Simulation summary

r2SCAN meta-GGA run on excess boron atom in a-Ti37Al27C36, in one cell, at the most stable site, with nearby atoms C 1.53, C 1.68, Ti 2.23, Ti 2.32, Ti 2.38, Ti 2.40, Ti 2.41, Ti 2.54, Ti 2.66 Å away (remark: a most stable site has a host atom moved to another place, and a lower one may have been missed; a learned potential made the glass) finished: vibrational frequency of B in the fixed host (lowest of three modes) = 486 cm⁻¹, vibrational frequency of B in the fixed host (middle of three modes) = 601 cm⁻¹, vibrational frequency of B in the fixed host (highest of three modes) = 848 cm⁻¹